First-principles data

Within DFT-r2SCAN, RbLiZn3O4 in Cm, #8 is found to have a ΔEf of -1.67 eV atom⁻¹.

PaHfCo2 in P2_1/m, #11 was studied in r2SCAN, for the best-conducting or the mean polarisation (remark: above a zero of ε1 at 0.59 eV that is too damped to count), where its energy ħω_pl of the lowest plasma resonance (highest-conductivity or mean polarisation) equals 16.10 eV.

Within DFT-HSE06, Tl2MgSnS4 in I-42m, #121 is found to have a calculated smallest valence-to-conduction band separation at the same k-point of 1.45 eV.

Cu2GaBSe4 in I-4, #82 was studied in DFT-r2SCAN, where its r2SCAN-BTE κl ∥ a at room temperature equals 5.19 W/m-K, its κph(300 K) parallel to b from the Peierls–Boltzmann equation at the r²SCAN level equals 5.19 W/m-K, its phonon thermal conductivity along the c axis at room temperature from r2SCAN Boltzmann transport calculations equals 5.70 W/m-K, its r2SCAN BTE mean free path Λ50 at 50% thermal conductivity accumulation at room temperature equals 115.4 nm, its r2SCAN-BTE orientationally averaged lattice thermal conductivity at room temperature in the isotopically pure limit equals 5.46 W/m-K and its four-phonon scattering fraction for heat-carrying modes at room temperature from the Boltzmann transport equation with r2SCAN equals 8.5 %.